{"formula": "AgKRbP", "sg": "Amm2", "case": "neutral Ag-on-Rb antisite defect, 32-atom cell, μ_i = μ_i(pure element)", "xc": "r2SCAN", "defect formation energy [eV]": 1.35}
{"formula": "Pt2FeTa", "sg": "P4/mmm", "case": "neutral vacancy on the Pt sublattice, 32-atom cell, μ_i = μ_i(pure element)", "xc": "r2SCAN", "remark": "doubtful", "defect formation energy [eV]": 2.75}
{"formula": "BiCuAgO4", "sg": "Imma", "case": "neutral Bi-on-Cu antisite defect, 28-atom cell, μ_i = μ_i(pure element)", "xc": "MACE-MPA-0 (machine-learned potential)", "defect formation energy [eV]": -1.14}
{"formula": "AlGaIn2Sb4", "sg": "P-4m2", "case": "neutral Ga-on-In antisite defect, 32-atom cell, μ_i = μ_i(pure element)", "xc": "r2SCAN", "defect formation energy [eV]": 0.06}